crystal; symmetry; system; method; remark; result
Mg30ZnFeO32 (magnesium zinc iron oxide); P4/mmm; -; r²SCAN+U; -; gravimetric heat capacity at constant volume (298 K) 0.868 kJ/(kg K)
HoRhGe2; Immm; -; r²SCAN; -; "plasma energy ħω_p along a 4.9 eV; plasma frequency along the b axis 2.0 eV; ħω_p,c 2.2 eV"
FeAgP2O7; P21/c; -; r²SCAN+U and HSE06; -; low-frequency dielectric constant 9.9
RbLa2NbO6 (rubidium lanthanum niobium oxide); C2/m; -; r²SCAN; without LO-TO splitting; ω_max(Γ) 788 1/cm
As2Se3; C2/m; calculated at 300 K; r²SCAN+rVV10; -; "median phonon group velocity (heat-carrying modes, minimum-κ direction) 1.3 km s⁻¹; median heat-carrier lifetime in the least thermally conductive direction 20 ps"
ScGaO3 (scandium gallium oxide); C2/c; -; r²SCAN; -; heat capacity per unit mass at 300 K 0.575 kJ/(kg K)
Y5AgSe8; F-43m; -; r²SCAN+rVV10 and r²SCAN; signs depend on the cell's orientation; piezoelectric modulus d14 0.9 pC/N
MgCdS2 (magnesium cadmium sulfide); Pna21; calculated at 300 K; r²SCAN; -; "κ_lat 6.9 W/m-K; κL (isotopically pure) 7.1 W/m-K; κ_lat (grain size 100 nm) 2.7 W/m-K; thermal diffusivity due to phonons 4.4 mm²/s; constant-volume heat capacity 1.56 MJ/(m³ K); anharmonic phonon linewidth as a percentage of phonon frequency (weighted by heat capacity) 1.4"
BaHfN2 (barium hafnium nitride); P4/nmm; -; r²SCAN+SOC; -; intrinsic Seebeck coefficient at 900 K -385 μV/K
Sr8V6O19 (strontium vanadium oxide); C2; -; r²SCAN+U and HSE06; signs depend on the cell's orientation; "piezoelectric modulus d34 1.4 pC/N; piezoelectric modulus d36 0.4 pC/N"
CuTeF6; P-1; -; r²SCAN and HSE06; -; maximum polar LO phonon wavenumber 580 1/cm
RhBr3 (rhodium bromide); C2/m; n-type carriers; r²SCAN+SOC; The undoped crystal's own electrons and holes change the coefficient by 10 μV/K or more up to 10¹⁸ per cm³ at 900 K, and the second set's often at heavier doping and lower temperature too. Those values hang on the gap, and on giving electrons and holes the same relaxation time. r2SCAN usually makes a gap too narrow. HSE06 gives these bands a gap of 2.49 eV; "largest ratio of power factor to scattering time at 300 K 17 ×10¹⁰ W/(m K² s); largest ratio of power factor to scattering time at 600 K 32 ×10¹⁰ W/(m K² s); largest ratio of power factor to scattering time at 900 K 36 ×10¹⁰ W/(m K² s)"